DFT-r2SCAN gives Sb₂SnZn₂(100) surface [I4cm] (4.2 Å thick) a surface energy per unit area of 0.38 J/m2.
BEEF-vdW predicts that Cu₂GaMn(110) surface [Fm-3m] (6.2 Å thick) (remark: doubtful: it includes the strain energy of another functional's geometry) has a surface energy per unit area of 1.23 J/m2.
DFT-PBEsol predicts that HfZr3CN3 [P4mm] has an elastic constant C33 of 579.6 GPa, an elastic constant C44 of 143.1 GPa, a ν_VRH of 0.230, an aggregate compressional wave velocity VP of 7.509 km/s, a shear sound speed (polycrystalline) of 4.447 km/s and a Debye characteristic temperature from elastic data of 641.8 K.
LAK gives rock salt magnesium selenide [Fm-3m] an optical transition energy (median) of 6.680 eV.
HISS gives the neutral point defect v_Ag in AgCu₂ [I4/mmm] (simulation box of 27 atoms) a mean density of states in a window of roughly ±0.4 eV centred on EF of 0.221 states/eV per atom.
DFT-PBEsol predicts that Ca₂Sr₅ [C2/c] has a mean density of states in a window of roughly ±0.4 eV centred on EF of 1.568 states/eV per atom.
r2SCAN+D3(BJ) predicts that the neutral point defect v_Pd (next to 9 Pd and 3 Ti) in Pd₅Ti₂ [P-1] (simulation box of 28 atoms) has a mean density of states in a window of roughly ±0.4 eV centred on EF of 0.690 states/eV per atom.
MVS predicts that the point defect Al_Cd (site 5 of 5) in Cd₅Se₃Te₄Zn₂ [P1] (1 out of 10) has a calculated width of the largest electronic gap close to EF of 1.962 eV and a calculated energy gap between occupied and unoccupied states of 0.000 eV.
RS-DDH predicts that the point defect Pb_Zn in wurtzite zinc(II) selenide (1 out of 18) has a calculated width of the largest electronic gap close to EF of 1.706 eV and a calculated energy gap between occupied and unoccupied states of 1.706 eV. When undoped ZnSe (hexagonal, P63mc) is measured, the band gap is 2.79 eV.
HSEsol gives BaLa2Se3 [P-3m1] a mean density of states in a window of roughly ±0.4 eV centred on EF of 0.351 states/eV per atom.
DFT-PBEsol predicts that Ag₂BaGa₂Mg₂ [R-3m] has a mean density of states in a window of roughly ±0.4 eV centred on EF of 0.534 states/eV per atom.
rev-vdW-DF2 gives Lu substituting for Mg in ilmenite-type MgGeO3 [R-3] (1 in 8) (remark: doubtful: it includes the strain energy of another functional's geometry) a substitution energy of -0.16 eV.
DFT-PBEsol predicts that Nb₂PtSi₂ [C2/m] (remark: doubtful: the average over energy may be far from the value at the Fermi level itself, and can even change the other way) has a mean density of states in a window of roughly ±0.4 eV centred on EF of 0.418 states/eV per atom.
MS-B86bl gives the point defect Ag_Ru (site 1 of 3) in Ge₃Ru₂ [P-4c2] (Ag doping level: 6.25%) a calculated energy gap between occupied and unoccupied states of 0.000 eV.
DFT-r2SCAN predicts that NaCr5Se8 [C2/m] has a maximum atom-resolved spin moment of 3.087 Bohr magnetons.
DFT (LDA) predicts that the neutral point defect v_Cd (site 2 of 5) in Cd₅S₃Se₃Zn [Cm] (simulation box of 24 atoms) (remark: doubtful) has a net magnetic moment of the simulation cell (spin only) of 0.396 Bohr magnetons and a maximum atom-resolved spin moment of 0.137 Bohr magnetons.